Computed values

Calculations on the reaction Si-CH3 + H2O → Si-OH + CH4 of one molecule with one Si-CH3 bond in hydrogenated amorphous silicon carbide (SiC:H) with 42% H (modelled as Si40C44H60) (at one 1.88 Å bond picked as typical, with the attacked Si bonded to 4 C, and the leaving C to 3 H and 1 Si at angles of 106°, 108° and 120° to the bond) with rev-vdW-DF2 on r²SCAN+rVV10 geometries (remark: barely checked against measurements; the glass is a bond-switching model; probably about 0.2 eV too low, to judge by coupled cluster on molecules) yield an E_TS (vs. free gas + empty glass) of 2.14 eV and an energy barrier relative to the most stable pre-reaction complex at the bond of 2.31 eV.
With DFT (PBEsol), we obtain for the band of the bend of OH bonded to two Zr (the 2nd highest in wavenumber of 4 such; one mode per cell) at the reacting site after the step O-H* + MoO2Cl2 → O-MoO2Cl* + HCl on ZrO2(-111) (monoclinic, hydroxylated, 4.5 bridging OH/nm²) (lateral cell size 1.3 nm²) (remark: not checked against measurements; the product may have lower forms; rough, from few k-points) an IR band intensity per simulation cell (sum over both field directions parallel to the surface) of 230 km/mol.
Calculations on an S atom (bonded to H and C, and to Al of the surface) of intact adsorbed MeSH on Al2O3(0001) (α phase, clean surface) (adsorbed at a surface density of 0.73 × 10¹⁴ per cm²) with r²SCAN ΔSCF on r²SCAN+rVV10 geometries (remark: its lab check passed, but had no case like this) yield a BE(S 2p3/2) relative to E_vac of the surface prior to adsorption (single-line experimental calibration) of 170.16 eV.
Calculations on an O vacancy near the monoclinic-HfO2(001)/amorphous-SiO2 interface (distance from interface 2 into m-HfO2: 0.8 Å, site bonded to 2 hafnium atoms) with TASK (remark: one site in one model; the same calculation in HSE06 missed its lab check) yield a (+2/+1) charge transition level above the VBM of monoclinic HfO2 of 3.20 eV, a (+1/0) charge transition level above the VBM of monoclinic HfO2 of 3.79 eV and a (0/-1) charge transition level above the VBM of monoclinic HfO2 of 5.03 eV.
With ωB97M-V//ωB97X-D3(BJ), we obtain for gaseous In(OAc)2 (name: bis(acetato)indium) (remark: not checked against measurements) a VIE of 8.17 eV, an adiabatic IP of 6.88 eV, an EA_v of 1.78 eV, an electron affinity (adiabatic) of 2.61 eV and a VDE of the anion of 3.41 eV.
With HSE06 ΔSCF on r²SCAN+rVV10 geometries, we obtain for an O atom (bonded to 2 H, and to Hf of the surface; donating an H bond to O) of intact adsorbed H2O on hydroxylated monoclinic HfO2(-111), with 2.3 terminal OH and 2.3 bridging OH per nm² (coverage 0.76 per nm²) (remark: not checked against measurements) an oxygen 1s core-electron binding energy shift (ΔCEBE) from O bonded to 2 H in gaseous H2O of -1.43 eV.
Calculations on a single Cu adatom on the W_0.75Ge_0.25 top layer of W(110) with RPBE (remark: not checked against measurements; the added element's arrangement is assumed) yield a hopping barrier along the easiest diffusion direction of 0.582 eV and an adatom–surface atom exchange barrier, E_ex of 0.485 eV.
Calculations on oxygen vacancy in TiN(001)/a-HfO2/TiN(001) stack with 5.2 extra O atoms per nm² (2.1 Å from the outermost atomic plane of the electrode at interface 1, coordinated by 1 Hf and 1 Ti, 8.6×10¹³ cm⁻²) with DFT (PBEsol) (remark: one site in one model; not checked against measurements) yield a defect formation energy, E_F set by the metal electrode, μ from the total energy of the O2 molecule of 3.13 eV, an E_scav of this O onto an interior N site of the electrode, that N pushed towards or into the interface (negative = favourable) of 3.44 eV and a ΔE for O transfer from this site to the nearest interface (negative = exothermic) of 1.62 eV.